DFT results

- amorphous In2O3, O atom (neighbours In at 2.14 Å (which has 5 O), In at 2.15 Å (6 O), In at 2.21 Å (5 O), In at 2.38 Å (6 O); 2.42 Å from the defect) at an O vacancy (charge 0; the missing O was bonded to 4 In; nearest metals In at 2.0 Å, In at 2.2 Å, In at 2.5 Å, In at 2.5 Å and In at 3.4 Å): r2SCAN meta-GGA (remark: such values missed their lab check; a learned potential made the glass; it may ionize in a larger cell) nuclear quadrupole coupling constant C_Q of ¹⁷O 2.77 MHz, electric field gradient asymmetry parameter 0.34
- amorphous In-Ga-Zn-O (In:Ga:Zn = 2:1:1), O atom (bonded to 2 Ga and 2 Zn at 1.87 to 2.31 Å), no defects, quench #8: r2SCAN meta-GGA (remark: such values missed their lab check; a learned potential made the glass) nuclear quadrupole coupling constant C_Q of ¹⁷O -3.05 MHz, electric field gradient asymmetry parameter 0.79
- amorphous Ga-Zn mixed oxide with a molar Ga-to-Zn ratio of 2:1, O atom (bonded to 2 Ga and 1 Zn at 1.84 to 1.94 Å), no defects, quench #3: HSE06 on r2SCAN geometries (remark: such values missed their lab check; a learned potential made the glass) nuclear quadrupole coupling constant C_Q of ¹⁷O 6.31 MHz
- amorphous In-Ga mixed oxide with a molar In-to-Ga ratio of 1:2, O atom (bonded to 1 In and 2 Ga; 3.96 Å from the defect) at interstitial H (charge -1; as H on metal; nearest metals Ga at 1.7 Å, In at 1.9 Å, In at 2.4 Å, Ga at 2.9 Å and Ga at 3.4 Å): r2SCAN meta-GGA (remark: such values missed their lab check; a learned potential made the glass; usually not the lowest form at this charge) nuclear quadrupole coupling constant C_Q of ¹⁷O 4.82 MHz, electric field gradient asymmetry parameter 0.36
- amorphous In-Ga-Zn oxide (In:Ga:Zn = 2:1:3), O atom (bonded to 3 In and 1 Ga; 2.60 Å from the defect) at an O vacancy holding one H (charge -1; as H on metal; the missing O was bonded to 3 In; nearest metals In at 2.1 Å, In at 2.6 Å, In at 2.6 Å, Ga at 2.6 Å and Ga at 3.1 Å): r2SCAN meta-GGA (remark: such values missed their lab check; a learned potential made the glass; the structure isn't a minimum in HSE06; it may ionize in a larger cell; metals trap two of the electrons, and in HSE06 such forms are almost never as stable as charge +1) nuclear quadrupole coupling constant C_Q of ¹⁷O 2.64 MHz, electric field gradient asymmetry parameter 0.81
- amorphous In-Zn mixed oxide with a molar In-to-Zn ratio of 1:1, O atom (bonded to 1 In and 3 Zn at 1.97 to 2.23 Å), no defects, quench #5: r2SCAN meta-GGA (remark: such values missed their lab check; a learned potential made the glass) nuclear quadrupole coupling constant C_Q of ¹⁷O -1.77 MHz, electric field gradient asymmetry parameter 0.48
- amorphous In-Ga mixed oxide with a molar In-to-Ga ratio of 1:5, O atom (bonded to 3 Ga; 3.98 Å from the defect) at interstitial H (charge -1; as a hydroxyl; nearest metals Ga at 2.4 Å, Ga at 2.5 Å, In at 2.6 Å, Ga at 3.0 Å and Ga at 3.1 Å): HSE06 on r2SCAN geometries (remark: such values missed their lab check; a learned potential made the glass; metals trap two of the electrons, and in HSE06 such forms are almost never as stable as charge +1) nuclear quadrupole coupling constant C_Q of ¹⁷O 5.75 MHz
- amorphous In-Ga-Zn-O (In:Ga:Zn = 1:4:1), O atom (neighbours Ga at 1.90 Å (which has 4 O), Ga at 1.94 Å (5 O), Ga at 2.06 Å (5 O), Ga at 2.13 Å (5 O); 3.66 Å from the defect) at interstitial H (charge -1; as H on metal; nearest metals Ga at 1.6 Å, Ga at 1.6 Å, Ga at 2.5 Å, Ga at 3.1 Å and Ga at 3.3 Å): r2SCAN meta-GGA (remark: such values missed their lab check; a learned potential made the glass; usually not the lowest form at this charge; includes a lasting rearrangement of the glass) nuclear quadrupole coupling constant C_Q of ¹⁷O 3.33 MHz, electric field gradient asymmetry parameter 0.62
- amorphous In-Zn oxide (In:Zn = 2:1), O atom (bonded to 4 In; 3.65 Å from the defect) at an O vacancy holding one H (charge +1; as H on metal; the missing O was bonded to 1 In and 2 Zn; nearest metals Zn at 1.9 Å, In at 1.9 Å, Zn at 2.4 Å, In at 3.4 Å and In at 3.5 Å): LAK on r2SCAN geometries (remark: such values missed their lab check; a learned potential made the glass) nuclear quadrupole coupling constant C_Q of ¹⁷O 1.98 MHz
- amorphous Ga-Zn mixed oxide with a molar Ga-to-Zn ratio of 1:1, O atom (bonded to 4 Zn; 2.95 Å from the defect) at an O vacancy (charge 0; the missing O was bonded to 2 Ga and 2 Zn; nearest metals Ga at 1.2 Å, Ga at 1.6 Å, Zn at 2.4 Å, Zn at 2.4 Å and Zn at 3.4 Å): LAK on r2SCAN geometries (remark: such values missed their lab check; a learned potential made the glass) nuclear quadrupole coupling constant C_Q of ¹⁷O 2.58 MHz
- amorphous In-Zn mixed oxide with a molar In-to-Zn ratio of 1:2, O atom (neighbours Zn at 1.89 Å (which has 4 O), Zn at 1.90 Å (4 O), In at 2.19 Å (5 O); 3.12 Å from the defect) at an O vacancy (charge 0; the missing O was bonded to 2 In and 2 Zn; nearest metals Zn at 1.5 Å, Zn at 1.6 Å, In at 2.3 Å, In at 2.6 Å and Zn at 2.9 Å): HSE06 on r2SCAN geometries (remark: such values missed their lab check; a learned potential made the glass) nuclear quadrupole coupling constant C_Q of ¹⁷O 3.94 MHz, electric field gradient asymmetry parameter 0.01
- amorphous In-Ga-Zn-O (In:Ga:Zn = 1:3:6), O atom (bonded to 1 Ga and 2 Zn at 1.84 to 1.94 Å), no defects, quench #7: HSE06 on r2SCAN geometries (remark: such values missed their lab check; a learned potential made the glass) nuclear quadrupole coupling constant C_Q of ¹⁷O 3.28 MHz
- amorphous In-Ga-Zn-O (In:Ga:Zn = 2:3:1), O atom (bonded to 1 In and 2 Ga; 3.39 Å from the defect) at an O vacancy (charge 0; the missing O was bonded to 2 In, 1 Ga and 1 Zn; nearest metals In at 1.9 Å, Ga at 2.2 Å, Zn at 2.4 Å, In at 2.8 Å and Ga at 3.5 Å): HSE06 on r2SCAN geometries (remark: such values missed their lab check; a learned potential made the glass) nuclear quadrupole coupling constant C_Q of ¹⁷O 6.31 MHz
- amorphous In-Ga-Zn oxide (In:Ga:Zn = 3:1:1), O atom (bonded to 3 In and 1 Ga at 1.91 to 2.46 Å), defect-free, quenched sample 5: r2SCAN meta-GGA (remark: such values missed their lab check; a learned potential made the glass) nuclear quadrupole coupling constant C_Q of ¹⁷O 3.65 MHz, electric field gradient asymmetry parameter 0.58
- amorphous Ga-Zn mixed oxide with a molar Ga-to-Zn ratio of 1:5, O atom (bonded to 4 Zn; 3.30 Å from the defect) at interstitial H (charge -1; as H on metal; nearest metals Zn at 1.6 Å, Zn at 1.6 Å, Zn at 2.8 Å, Zn at 2.9 Å and Zn at 3.2 Å): r2SCAN meta-GGA (remark: such values missed their lab check; a learned potential made the glass; usually not the lowest form at this charge; includes a lasting rearrangement of the glass) nuclear quadrupole coupling constant C_Q of ¹⁷O 2.41 MHz, electric field gradient asymmetry parameter 0.76
- amorphous In-Ga mixed oxide with a molar In-to-Ga ratio of 1:1, O atom (bonded to 2 In and 2 Ga; 3.66 Å from the defect) at an O vacancy holding one H (charge +1; as H on metal; the missing O was bonded to 2 In and 2 Ga; nearest metals Ga at 1.6 Å, In at 2.2 Å, In at 2.3 Å, Ga at 2.6 Å and Ga at 3.6 Å): HSE06 on r2SCAN geometries (remark: such values missed their lab check; a learned potential made the glass) nuclear quadrupole coupling constant C_Q of ¹⁷O -2.37 MHz